Relaxed structures from a DFT study of the aqueous cleavage of the Ga-N bond of GaF2(H2O)-NHGa(OH)2(H2O) (a cluster model of GaN) by H3PO4; 3 further explicit waters

They can include metastable forms and fragments. Learned potentials proposed many of the starting structures.

The reactants' complex (2 F, 2 Ga, 16 H, 1 N, 11 O and 1 P atoms, singlet), relaxed in B3LYP-D4 in a continuum of water:
33
pbc="F F F"
O 0.461 -2.368 1.536
Ga 0.914 -1.886 -0.194
O 1.677 -3.107 -1.319
O -0.84 -1.455 -0.845
N 2.095 -0.319 -0.2
Ga 1.668 1.267 -1.202
O 0.156 2.159 -0.508
F 1.329 0.918 -2.956
F 3.014 2.47 -1.173
O -1.085 -0.775 2.833
P -1.584 0.48 2.015
O -2.241 0.04 0.726
O -0.48 1.504 1.868
O -2.657 1.146 2.993
O -1.03 -0.322 -3.2
O -2.144 1.637 -1.523
O 2.064 0.717 2.515
H 1.235 -2.587 2.076
H 1.187 -3.943 -1.336
H -0.913 -1.081 -1.775
H -1.407 -0.878 -0.229
H 3.022 -0.64 -0.502
H -0.069 1.917 0.468
H -0.725 2.011 -1.013
H -0.461 -1.409 2.32
H 2.606 1.513 2.621
H 2.204 -0.01 0.789
H -1.221 -0.833 -4.001
H -0.148 0.094 -3.326
H -2.357 1.091 -0.728
H -1.956 0.981 -2.227
H -3.463 0.618 3.128
H 1.147 1.049 2.367

The products' complex (2 F, 2 Ga, 16 H, 1 N, 11 O and 1 P atoms, singlet), relaxed in B3LYP-D4 in a continuum of water:
33
pbc="F F F"
O -1.011 -1.509 -1.679
Ga -1.513 -1.599 0.147
O -2.922 -2.7 0.464
O -2.082 0.148 0.597
N 0.131 -1.997 1.141
Ga 2.48 0.663 -0.399
O 1.791 0.231 1.234
F 2.858 -0.9 -1.279
F 4.077 1.526 -0.325
O -0.6 0.768 -2.671
P -0.072 1.875 -1.792
O -0.183 3.203 -2.689
O 1.454 1.732 -1.511
O -0.841 2.079 -0.496
O 1.182 -2.826 -2.045
O 0.209 2.412 1.95
O -1.725 0.868 3.059
H -0.859 -0.56 -2.077
H -2.688 -3.635 0.361
H -2.002 0.365 1.59
H -1.595 0.916 0.109
H 0.659 -2.755 0.696
H 0.76 -1.153 1.185
H 1.297 0.997 1.603
H -0.072 -2.29 2.102
H 0.111 4.012 -2.237
H -1.32 0.17 3.597
H 1.858 -2.15 -1.804
H 1.38 -3.08 -2.959
H -0.142 2.445 1.021
H 0.539 3.299 2.155
H -0.988 1.492 2.838
H -0.174 -2.049 -1.887

An intermediate (2 F, 2 Ga, 16 H, 1 N, 11 O and 1 P atoms, singlet), relaxed in B3LYP-D4 in a continuum of water:
33
pbc="F F F"
O 0.881 -1.521 -1.201
Ga -0.116 -0.36 -2.264
O -0.199 -0.773 -4.043
O -1.945 -0.358 -1.702
N 0.56 1.41 -1.771
Ga 0.695 1.736 0.173
O 2.322 0.413 0.139
F 1.813 2.857 1.086
F -0.695 3.037 0.116
O -1.826 -1.117 2.372
P -0.432 -0.712 2.019
O 0.381 -0.482 3.359
O 0.348 -1.863 1.278
O -0.386 0.561 1.165
O -2.833 1.967 -0.99
O 2.955 -0.029 2.758
O -2.901 -2.033 0.036
H 1.12 -2.351 -1.64
H 0.683 -0.843 -4.438
H -2.262 -1.049 -1.026
H -2.314 0.546 -1.409
H 1.483 1.523 -2.203
H 2.628 0.19 1.053
H 2.071 -0.433 -0.3
H -0.037 2.131 -2.188
H 1.351 -0.294 3.21
H 0.504 -1.749 0.276
H -2.077 2.415 -0.53
H -3.532 1.889 -0.322
H 3.365 0.754 3.161
H 3.543 -0.769 2.978
H -2.571 -1.755 0.93
H -2.578 -2.939 -0.084

An intermediate (2 F, 2 Ga, 16 H, 1 N, 11 O and 1 P atoms, singlet), relaxed in B3LYP-D4 in a continuum of water:
33
pbc="F F F"
O 1.143 -1.793 -0.969
Ga -0.144 -0.765 -1.857
O -0.373 -1.272 -3.607
O -1.928 -0.941 -1.168
N 0.356 1.084 -1.521
Ga 0.843 1.493 0.389
O 2.544 0.29 0.026
F 1.643 1.803 2.09
F -0.618 2.671 0.646
O -1.196 -1.654 2.761
P 0.043 -1.049 2.185
O 0.892 -0.361 3.343
O 0.98 -2.18 1.585
O -0.189 -0.011 1.088
O -2.79 1.294 -0.118
O 2.05 3.102 -0.229
O -2.439 -2.775 0.603
H 1.465 -2.54 -1.495
H 0.468 -1.296 -4.088
H -2.11 -1.675 -0.488
H -2.279 -0.078 -0.767
H 1.137 1.329 -2.138
H 3.031 0.082 0.839
H 2.256 -0.58 -0.357
H -0.416 1.697 -1.799
H 1.303 0.489 3.021
H 1.054 -2.117 0.575
H -2.026 1.848 0.178
H -3.279 1.843 -0.749
H 1.576 3.808 -0.703
H 2.475 3.536 0.53
H -2.079 -2.423 1.458
H -3.395 -2.859 0.735

The products' complex (2 F, 2 Ga, 16 H, 1 N, 11 O and 1 P atoms, singlet), relaxed in B3LYP-D4 in a continuum of water:
33
pbc="F F F"
O -3.876 -1.678 2.235
Ga -2.507 -1.231 1.096
O -1.539 0.285 1.627
O -3.151 -1.032 -0.63
N -1.147 -2.679 1
Ga 1.736 -0.318 -0.462
O 1.043 0.023 1.434
F 1.23 -2.128 -0.334
F 2.668 -0.494 -2.064
O -2.195 0.845 -2.091
P -0.816 1.4 -1.56
O -0.288 2.399 -2.537
O 0.057 0.178 -1.266
O -1.106 2.135 -0.181
O 3.479 -0.909 0.598
O 2.316 2.94 -2.463
O 2.502 1.553 -0.268
H -2.596 0.096 -1.515
H -1.827 0.629 2.487
H 1.356 -0.623 2.085
H -1.327 1.486 0.559
H -0.293 -2.425 0.461
H -0.838 -2.948 1.94
H 0.041 0.095 1.547
H -1.544 -3.52 0.568
H -4.119 -1.036 -0.661
H 2.478 2.126 -1.104
H 3.739 -1.825 0.4
H 4.261 -0.366 0.403
H 2.441 3.893 -2.336
H 1.332 2.809 -2.558
H 2.07 2.063 0.436
H -3.578 -1.742 3.155

The reactants' complex (2 F, 2 Ga, 16 H, 1 N, 11 O and 1 P atoms, singlet), relaxed in B3LYP-D4 in a continuum of water:
33
pbc="F F F"
O 0.827 -0.655 1.567
Ga 0.93 -1.708 0.038
O 1.663 -3.399 0.077
O -1.021 -2.357 0.427
N 0.38 -0.955 -1.71
Ga 0.299 0.997 -1.887
O 0.186 2.178 -0.368
F 2.208 1.139 -1.777
F 0.213 1.786 -3.531
O -1.345 0.029 2.571
P -2.308 0.707 1.538
O -2.523 -0.208 0.338
O -1.871 2.1 1.151
O -3.637 0.776 2.434
O 2.889 -0.929 -0.352
O -1.768 0.98 -1.852
O 2.192 1.815 1.363
H 1.398 0.139 1.531
H 1.005 -4.066 0.318
H -1.347 -3.031 -0.19
H -1.671 -1.587 0.384
H 1.05 -1.297 -2.407
H -0.657 2.16 0.217
H 0.968 2.11 0.248
H -0.42 -0.272 2.148
H 2.219 2.406 2.132
H -2.135 0.495 -1.041
H 3.445 -1.544 -0.857
H 2.802 -0.108 -0.909
H -0.525 -1.358 -1.971
H -2.165 0.566 -2.635
H -4.368 1.26 2.014
H 3.089 1.83 0.991
